Simulation summary

Cu6Ge (space group R-3m) / MACE-MPA-0 (machine-learned potential) (remark: without LO-TO splitting) / highest zone-center phonon 208 cm⁻¹
monoclinic Sr$_{2}$YInTe$_{4}$ (space group P2/m) / PBEsol (remark: without LO-TO splitting) / highest zone-center phonon 163 cm⁻¹
monoclinic ZnAl$_{2}$HfN$_{4}$ (space group Pm) / MACE-MPA-0+D3(BJ) (machine-learned potential) (remark: without LO-TO splitting) / highest zone-center phonon 748 cm⁻¹
tetragonal Ti$_{3}$MoCoAl$_{5}$ (space group P4mm) / PET-OMat-S (machine-learned potential) (remark: without LO-TO splitting) / highest zone-center phonon 348 cm⁻¹